First-principles data

PBE gives BaNi$_{2}$O$_{8}$P$_{2}$ (R$\bar{3}$, #148) a calculated bandgap energy of 1.7 eV.
r2SCAN gives Ba2WMoO6 (Fm-3m) a rigidity modulus of 92 GPa and a tensile modulus of 235 GPa.